AgMo2Te4 in Fd-3m / PBE / near-Fermi-level density of states (DOS, window half-width ≈ 0.4 eV) 0.580 states/eV per atom / spin polarization near the Fermi level 29.96 % / maximum local spin moment 1.927 Bohr magnetons
Fe13Tb4B4 in Cmmm / PBE / lattice parameter along the a axis 12.24 Å / unit-cell parameter b 12.27 Å / lattice constant c 3.963 Å